First-principles data

crystal	system	functional	sum of C atomic spin populations [electrons]	sum of N atomic spin populations [electrons]	sum of Si atomic spin populations [electrons]
4H-SiC	N_{i}, 4H polytype, charge 0, spin 1/2, about Cs symmetry	HSE06 hybrid DFT	0.81	0.07	0.11